First-principles data

- SnSiO4 in P312, P312 ordering, 88% unlike pairs: vdW-DF (remark: doubtful: it includes the strain energy of another functional's geometry) energy relative to the P63 order -2.368 meV/atom